Simulation summary

[DFT-HSE06] hexagonal GaN, In_Ga-Fe_Ga, charge 0, spin 5/2, about Cs symmetry, nucleus: Ga with 4 N at 1.93 to 1.96 Å, 3.22 Å from the atom with the most spin, mean of 2 alike (remark: the isotropic part lacks core polarization): smallest-magnitude principal value of the ⁶⁹Ga hyperfine tensor = 3.77 MHz, intermediate-magnitude principal value of the ⁶⁹Ga hyperfine tensor = 4.44 MHz, largest-magnitude principal value of the ⁶⁹Ga hyperfine tensor = 7.59 MHz
[DFT-HSE06] zinc-blende GaAs (F-43m, #216), Ga_As-Ga_As, charge -1, spin 1/2, about C1 symmetry, nucleus: Ga with 4 As at 2.44 to 2.46 Å, 6.13 Å from the atom with the most spin (remark: sensitive to the k-mesh; the isotropic part lacks core polarization): smallest-magnitude principal value of the ⁶⁹Ga hyperfine tensor = 37.8 MHz, intermediate-magnitude principal value of the ⁶⁹Ga hyperfine tensor = 38.9 MHz, largest-magnitude principal value of the ⁶⁹Ga hyperfine tensor = 68.4 MHz